Simulation summary

Crystal	Symmetry	System	Theory	Remark	Result
HfO2(-111) (monoclinic, fluorinated surface, 18.3 F/nm²)	-	reaction Hf(Me2amd)* + 3 F* → Hf vacancy + HfF3(Me2amd)(g) (Me2amd = N,N'-dimethylacetamidinate) at a top Hf atom (originally bonded to 6 F; already out on the surface, 6.3 Å from its lattice site), with surface reconstruction, 1.31 nm² surface cell	r²SCAN+rVV10	not checked against measurements; the surface has many rebuilt forms, and lower ones may exist; the surface is metastable, as it has a lower form	etch product desorption energy 2.83 eV
fluorinated bixbyite In2O3(111), with 3.4 F per nm²	-	reaction In* + 3 F* + 2 PEt3(g) → In vacancy + InF3(PEt3)2(g) at a top In atom (originally bonded to 3 O and 3 F), 1.78 nm² cell	RPBE//r²SCAN+rVV10	not checked against measurements	overall reaction energy per atom removed 1.95 eV
m-HfO2	-	H(i)–Ta(Hf) center, charge -1, spin 1/2, about C1 symmetry, nucleus: Hf with 7 O at 2.07 to 2.25 Å, 3.49 Å from the atom with the most spin	PBEsol on HSE06 geometries	-	Voronoi atomic spin population ρ 0.019 electrons
one Li atom on free-standing monolayer h-BN with a single B vacancy, at 4% biaxial tension	-	where it lands	r²SCAN+rVV10	-	Q_B(Li) 0.90 e; Hirshfeld atomic spin moment, Li 0.02 Bohr magnetons; net magnetic moment (spin) 2 Bohr magnetons; minimum Li–N distance 1.99 angstrom
clean amorphous InGaZnO4 surface	-	etch step *In + *OH + HBr(g) → *In-Br + H2O(g) (HBr turning OH into H2O, with its Br going to In; once the site has reacted with 1 HBr), A = 1.16 nm² per surface cell	RPBE//r²SCAN+rVV10	not checked against measurements; a higher saddle may lie on the way; one patch of a glass that a learned potential made; other bonds change too; the path doesn't form the gaseous product; the reference surface relaxed to a lower form	overall barrier including desorption (largest rise from any state to a later one) 0.87 eV
β-Ga2O3	C2/m	Pd on Ga's site, on the Ga site with 6 O neighbours at a mean 2.00 Å, net spin 0 μB at charge +1 and 1 μB at charge 0	HSE	-	ΔQ in the one-dimensional configuration coordinate diagram (+1/0) 1.94 amu^½ Å; largest shift in atomic position between the relaxed +1 and 0 charge states 0.23 angstrom
a free-standing (001) film of 6 cation layers cut from monoclinic (P21/c) ZrO2	-	2×1 cell, bare, doped with 1 Be for Zr and 1 O vacancy per 54 Å² cell, dopants in the second cation layer	one-shot HSE06 on r²SCAN+rVV10 orbitals and geometries	not checked against measurements; the k-mesh can miss a band edge	E_vac − E_VBM at the surface closest to the dopants 8.82 eV; ionization potential on the side away from the dopants 8.87 eV; surface electron affinity on the side of the slab closer to the dopants 3.39 eV; electron affinity E_ea of the film face away from the dopants 3.43 eV; computed band gap (counting any surface states) 5.43 eV
reaction Rh(acac)(cod)* → Rh(acac)* + cod* on Rh(211) precovered with 1.1 acac per nm²	-	1.78 nm² cell, acac: acetylacetonate, cod: 1,5-cyclooctadiene	rev-vdW-DF2	the barrier may be far too high, as the path may not begin at the reactant's lowest pose; close to its periodic image, so may depend on the cell's size; DFT didn't follow the whole path	breaking Rh-C bond distance at the TS 3.54 angstrom; transition-state imaginary-mode wavenumber with immobile slab atoms, sign dropped 51 cm^-1; net Bader charge on the adsorbate in the activated complex -0.46 e; ZPE difference between transition state and initial state -0.03 eV
bare Mo(110)	-	band of the antisymmetric deformation of CH3 bonded to three Mo (2 modes per cell) at the reacting site before the step Me* + H* → CH4 (earlier: CH4 dissociates at a bond to H), 1.1 nm² cell	rev-vdW-DF2	such values missed their lab check in r2SCAN+rVV10	harmonic vibrational frequency (intensity-weighted average) 1266 cm^-1
a-In–Ga–Zn–O with cation ratio In:Ga:Zn = 2:1:1	-	O atom (bonded to 1 In, 1 Ga and 2 Zn; 3.82 Å from the defect) at an O vacancy holding one H (charge -1; as H on metal; the missing O was bonded to 1 In, 1 Ga and 1 Zn; nearest metals Zn at 1.5 Å, Ga at 1.8 Å, In at 2.0 Å, Ga at 2.7 Å and Zn at 3.5 Å)	HSE06 on r²SCAN geometries	such values missed their lab check; a learned potential made the glass; the structure isn't a minimum in HSE06; it may ionize in a larger cell; metals trap two of the electrons, and in HSE06 such forms are almost never as stable as charge +1	¹⁷O quadrupole coupling constant (C_Q) 4.25 MHz
wurtzite ZnO	P63mc	Na on Zn's site next to a vacancy of O, net spin 1 μB at charge 0 and 0 μB at charge -1	DD-r²SCAN	one charge is never the lowest (negative U); such values missed their lab check	vertical photoionisation energy for electron release from charge state -1 2.01 eV; vertical luminescence energy for valence-band hole capture, initial defect charge -1 1.34 eV
BeO with 16.7% cation-site Zn doping in the layered-hexagonal (h-BN-type) phase, layers held planar	-	zero pressure, one Be40Zn8O48 SQS	LDA	not checked against measurements	relative energy with respect to the wurtzite phase 298.8 meV per formula unit
Si dangling bond (backed by two Si and one O) with added Cl near the interface of SiO2 on Si0.75Ge0.25(001) strained to Si	-	Si0.75Ge0.25 side of interface 2, d = 0.8 Å	r²SCAN	one site in one model; the site was built around H, so may be tight; a lower structure may be missing; not checked against measurements	passivation energy referenced to molecular Cl2 (negative = exothermic, E_F at mid-gap of Si0.75Ge0.25) -1.58 eV; passivation reaction energy (negative if exothermic) from HCl, releasing 1/2 H2, Fermi level at mid-gap of Si0.75Ge0.25 -0.61 eV
HI coadsorbed with acac on Ir(111) (acac preadsorbed at 3.1 nm⁻²)	-	1.61 nm² cell, acac: acetylacetonate	optB88-vdW//rev-vdW-DF2	the same calculation in rev-vdW-DF2 missed its lab check on clean surfaces; the layer has a lower arrangement that the search missed; the search may have missed a lower arrangement of the layer	adsorption energy E_ads (negative = bound) -0.32 eV
non-crystalline HfO2 on top of a single WSe2 monolayer	-	added F atom (bonded to 1 Hf at 1.94 Å; 0.5 Å into the amorphous HfO2 from the interface) at an O vacancy with added F (charge +1; 0.5 Å into the amorphous HfO2 from the interface) in a stack	HSE06 on HSE06+D3(BJ) geometries	one small model of the interface; includes a wider rearrangement of the stack; atoms move off their sites	IAO atomic charge of fluorine in the electronic ground state -0.53 e
clean β-Si3N4(0001) surface	-	intact adsorbed SiH2(NEt2)2, coverage 0.67 × 10¹⁴ cm⁻²	r²SCAN on r²SCAN+rVV10 geometries	the surface is metastable, as it has a lower form; partly dissociated, with a bond stretched by over 18%; at best metastable, as a reacted form is lower	vacuum level with the adsorbate relative to that of the adsorbate-free surface -1.23 eV